DFT results

| crystal | case | method | remark | result |
|---|---|---|---|---|
| a-SiO2 with a surface Si-CH3 concentration of 4.1 × 10¹⁴ cm⁻² | etch step (*O)3Si(CH3) + HF(g) + NH3(g) → (*O)3SiF + CH4(g) + NH3(g) (HF replacing CH3, with NH3 as the proton's relay), at the Si that starts bonded to O at 1.62, O at 1.64, O at 1.67 and C at 1.85 Å, whose 1.85 Å bond breaks, 1.45 nm² cell | rev-vdW-DF2//r2SCAN+rVV10 | not checked against measurements; may include the release of crowding strain; one patch of a glass that a learned potential made; one site of one small amorphous model | E(separated products) − E(separated reactants) -1.55 eV; final-state energy relative to the separated reactants (products still adsorbed) -1.98 eV; desorption energy E_des of both gas-phase products 0.42 eV |
| underdense amorphous InGaZnO4 of density 5.53 g/cm³ | Ga atom (bonded to 5 O; to 4 O without the defect; 2.38 Å from the defect) at interstitial H (charge -1; as a hydroxyl; nearest metals Ga at 2.4 Å, In at 2.8 Å, In at 2.8 Å, Ga at 2.9 Å and Zn at 2.9 Å) | DFT (r2SCAN) | not checked against measurements; a learned potential made the glass; it may ionize in a larger cell; metals trap two of the electrons, and in HSE06 such forms are almost never as stable as charge +1; includes a lasting rearrangement of the glass; without the cell's charged background, about 0.2 eV higher per unit of positive charge; with the core hole its sign may differ | Ga 1s binding energy shift without final-state effects, relative to the Ga average in the defect-free film -0.15 eV; initial-state Ga 1s core-level binding energy shift relative to the same atom in the defect-free structure -0.30 eV |
| Ta-substituted 2H-WSe2 (P63/mmc, 12.5% of the W sublattice, 2.0×10²¹ dopants/cm³) | bulk layered crystal, periodic array of neutral dopants, at the undoped r2SCAN+rVV10 lattice, no spin-orbit coupling | r2SCAN on r2SCAN+rVV10 geometries | the same calculation in HSE06 missed its lab check; the sampled k-points may miss some valleys | conductivity effective mass of the undoped host with an equal hole concentration in jellium 0.911 m0; unscreened plasma energy E_p of the host crystal with the same hole density compensated by jellium instead of dopant ions 1.75 eV |
| bare W(110) | reaction HfCp(NMe2)3 → C11H22HfN3* + H* (by C-H scission; HfCp(NMe2)3 = (cyclopentadienyl)tris(dimethylamido)hafnium) at a full inhibitor layer of 1-hexyne (bound by BuCCH → C6H9* + ½ H2; 5.4 per nm²), less one molecule per cell,, 1.48 nm² cell | r2SCAN+rVV10 | an unconfirmed saddle | Bader partial charge on the reacting W atom in the transition-state structure 0.57 e; Bader partial charge on the reacting C atom in the transition-state structure 0.55 e; Bader partial charge on the reacting H atom in the transition-state structure -0.26 e |
| reaction 3 MoO2Br2(g) + 4 CO(g) → Mo(s) + 2 MoOBr3(g) + 4 CO2(g) | - | optB88-vdW//rev-vdW-DF2 | this method missed its lab check, putting depositions too far uphill | ΔE_el for the reaction -2.18 eV; Δ_rG at 200 °C, p_i = 1 bar for every gas -1.03 eV; Δ_rG at 300 °C, p_i = 1 bar for every gas -0.85 eV; Δ_rG at 400 °C, p_i = 1 bar for every gas -0.67 eV |
| interstitial C at the (8 -9 1 5)/(4 -3 -1 -15) asymmetric grain boundary (86°) of hcp Ru | site ranked 35 of 84 from the most stable by a learned potential, 0.97 solute atoms per nm² | LAK + Landauer transport | the same calculation in r2SCAN missed its lab check on pure metals' clean boundaries | Δγ_GB (specific resistance change from the clean GB) 0.055 fΩ m²; specific resistance 0.877 fΩ m²; 1 − T̄ for electrons incident from the (8 -9 1 5) grain (T̄ = mean transmission probability) 56.2 %; 1 − T̄ for electrons incident from the (4 -3 -1 -15) grain (T̄ = mean transmission probability) 61.9 %; area-normalized Landauer conductance 0.6733 ×10¹⁵ S/m² |
| uncovered (111) face of copper | surface Cu atom (bonded to 9 Cu, and to O of the adsorbate; level with the adsorbate-free surface's top heavy atom; one of 5 alike) beside reacted H2O2 (split into 2 × OH (on Cu)), coverage 1.14 per nm² | RPBE ΔSCF on r2SCAN+rVV10 geometries | other products may be lower | Cu 2p3/2 core-level binding energy relative to E_F (calibrated against one experimental peak) 932.41 eV; Cu 2p3/2 CLS relative to the substrate component -0.40 eV |
| non-crystalline HfO2 with 6.7 surface OH groups per square nanometer | reaction O-[C4H12NSi]* + HfCl4 → O-HfCl3* + [C4H12NSi]Cl at a full inhibitor layer of bis(dimethylamino)dimethylsilane (bound by SiMe2(NMe2)2 + H* → SiC4H12N* + C2H7N; 1.7 per nm²), less one molecule per cell,, 1.19 nm² cell | HSE06-D3(BJ)//r2SCAN+rVV10 | not checked against measurements; one patch of a glass that a learned potential made; other bonds change too | ΔE_rxn (separated reactants → adsorbed products) -0.92 eV; ΔE, separated reactants → separated products -0.25 eV |